r2SCAN gives Ga on Sn's site next to interstitial H in rutile SnO2 (space group P42/mnm) (charge 0, Cs symmetry, local vibrational mode: the highest of 4, mainly a stretch of O-H) a proportion of the vibrational mode's kinetic energy localised on the hydrogen of the defect of 0.94, a fraction of the mode's kinetic energy on one O atom 0.98 Å from the defect H atom of 0.06 and a tilt of the defect H atom's oscillation direction away from the c-axis of 90 °.

r2SCAN gives the Sn_{Ge}–F_{i} complex in diamond-cubic Ge (space group Fd-3m, cubic) (at the measured lattice, charge +1, C1 but nearly Cs symmetry, local vibrational mode: the 2nd highest of 2) a fraction of the mode's kinetic energy on a Ge atom 1.89 Å from the defect's F atom of 0.34, a mode KE fraction on one nearby Ge of 0.22, a proportion of the vibrational mode's kinetic energy localised on the fluorine of the defect of 0.19 and a fraction of the mode's kinetic energy on a Sn atom 2.09 Å from the defect's F atom of 0.07.